Simulation summary

formula & symmetry & theory & remark & energy of mixing ΔE_mix (reference states: Ni2Cu and Ni2Li, both in space group P-3m1) [meV per atom] \\
\hline
Ni4LiCu & P2/m & HSE06 & doubtful & -85.98 \\